SrAlVO5 (C2/c) by DFT (r2SCAN) -> number of electrons in occupied 3p states per Al atom 0.7, occupied Al 3p band center relative to the valence band maximum -3.98 eV, number of electrons in occupied 3d states per V atom 3.0, occupied V 3d band center relative to the valence band maximum -4.13 eV, number of electrons in occupied 2p states per O atom 5.0, occupied O 2p band center relative to the valence band maximum -2.82 eV
orthorhombic IrCo2Ti6 (Immm) by DFT (r2SCAN) -> N(E_F) 0.93 per eV per atom
KNaTiBr6 (P312) by r2SCAN+rVV10 shifted to the HSE06 gap -> threshold energy for direct absorption of 1 per micrometer 2.88 eV, calculated absorption onset energy minus bandgap 0.03 eV, threshold energy for direct absorption of 10 per micrometer 2.96 eV, α_dir(589 nm) 0.00 per μm, ideal PCE at 0.5 μm absorber thickness (direct transitions only) 5.9 %
monoclinic Na3B5O8S (P21/c) by DFT (r2SCAN) -> DOS effective mass m_d* of the conduction band 0.56 mₑ, 300 K effective density of conduction-band states N_C 1.1e+19 cm⁻³, energy difference between the first and second conduction bands 0.80 eV, m_h 5.8 mₑ, DOS effective mass m*_DOS (holes) 10 mₑ, valence band effective density of states N_v at 300 K 8.4e+20 cm⁻³
monoclinic Na2Si2O5 (P21/c) by DFT (r2SCAN) -> NN Si–O separation 1.58 angstrom, NN Na–O separation 2.32 angstrom
rhombohedral ordered KI0.5Br0.5 (R-3m) by hybrid DFT (HSE06) -> calculated energy gap 4.92 eV
monoclinic ErO2H2Br (P21/m) by r2SCAN+rVV10 -> valence-band hole effective mass at an angle of 5° to a 0.75 mₑ, m_h* along b 3.4 mₑ, effective mass of holes at 5° to the ab-plane normal 7.0 mₑ
tetragonal ReLiO2F4 (P-421m) by r2SCAN+rVV10 -> average partial charge on lithium by Bader partitioning 0.93 e, average partial charge on rhenium by Bader partitioning 3.22 e, average partial charge on oxygen by Bader partitioning -0.69 e, average partial charge on fluorine by Bader partitioning -0.69 e
ScZrGa3 (Cmcm) by DFT (r2SCAN) -> N(E_F) 0.45 per eV per atom
Cs4Rb3AgCl8 (C2/m) by r2SCAN+rVV10 -> effective mass of electrons along the crystallographic b axis 0.44 mₑ, effective mass of electrons at an angle of 7° to the crystallographic c axis 0.45 mₑ, CB effective mass m_e* at 7° from the a* direction 0.52 mₑ
tetragonal In4AuPd (P4/mmm) by DFT (r2SCAN) -> volume per atom 22.6 A^3/atom
Ta3Nb4 (I4/mmm) by DFT (r2SCAN) -> calculated energy gap 0.00 eV